Simulation summary

* orthorhombic Sr2MnPt3Si4 (C222, #21), point defect Pd_{Pt} (4-fold site), 1 in 9: vdW-DF2 (remark: doubtful: it includes the strain energy of another functional's geometry) substitution energy 0.48 eV